hexagonal ordered Hf0.125Zr0.875N in P-6m2, C_{N} defect (site 2 of 4), dopant: C, 4.17%
functional: r²SCAN
near-Fermi-level density of states (DOS, window half-width ≈ 0.4 eV): 0.256 states/eV per atom

tetragonal MoSn2 in I4/mcm, V_{Mo}^{×} defect, 24 atoms/cell
functional: HSE12
near-Fermi-level density of states (DOS, window half-width ≈ 0.4 eV): 0.396 states/eV per atom